DFT results

Task: estimate the RPBE//rev-vdW-DF2 result for the reaction MoH2Cp2* → MoH2(cyclo[CCHCHCHCH])(Cp)* + H* on Mo(110) precovered with 11.4 O per nm² (1.75 nm² cell) (remark: the layer has a lower arrangement that the search missed; the barrier may be far too high, as the path may not begin at the reactant's lowest pose; the layer rearranges into a higher form than its reference, and a lower one may exist; the reactant is unbound in this method, so this means little).
Answer: activation energy (E_a) relative to the adsorbed reactant state 1.05 eV

Q: What does transition-state theory on r²SCAN+rVV10 give for tetrakis(dimethylamido)hafnium adsorbed on a full inhibitor layer of 2,2,6,6-tetramethyl-3,5-heptanedione (enol) (bound by Hthd + OH* → C11H19O2* + H2O; 1.4 per nm²) on non-crystalline SiO₂ with 4.1 surface OH groups per square nanometer (simulation cell cross-section 1.45 nm²) (remark: not checked against measurements; one patch of a glass that a learned potential made; the reference layer relaxed to a lower form; the slab has a lower form; with estimated vibrations)?
A: The Arrhenius activation energy of molecular desorption at 250 °C is 0.78 eV, the log10 of the frequency factor for molecular desorption in s⁻¹ at 250 °C is 19.1, the lg(k_des/s⁻¹), molecular desorption, T = 150 °C is 9.7, the lg(k_des/s⁻¹), molecular desorption, T = 250 °C is 11.5 and the lg(k_des/s⁻¹), molecular desorption, T = 350 °C is 12.7.

Task: estimate the LAK on r²SCAN geometries result for an O atom (neighbours Zn at 2.03 Å (which has 4 O), In at 2.15 Å (5 O), In at 2.28 Å (5 O), In at 2.32 Å (5 O); 2.6 Å from the defect) at an O vacancy (charge +2; the missing O was bonded to 4 In and 1 Zn; nearest metals Zn at 2.2 Å, In at 2.5 Å, In at 2.6 Å, In at 2.7 Å and In at 2.8 Å) in amorphous In-Zn oxide (In:Zn = 5:1) (remark: such values missed their lab check; a learned potential made the glass).
Answer: ¹⁷O QCC (C_Q) 1.34 MHz and quadrupolar asymmetry 0.84

Q: What does r²SCAN+rVV10 give for the band of the Si-H stretch of SiH bonded to three Ge (one mode per cell) at the reacting site after the step Si-H* + Hf(NMe2)4 → Si-Hf(NMe2)3* + HNMe2 on hydrogen-covered (100) face of Si₀.₅Ge₀.₅ (2×1 phase, one H bound to each dimer atom) (supercell cross-section 1.2 nm²) (remark: not checked against measurements; this method's intensities are noisy on Si and Ge, and weak ones by twofold or more; one random arrangement of the alloy; the product may have lower forms)?
A: The surface-normal component of the infrared intensity per cell is 16 km/mol.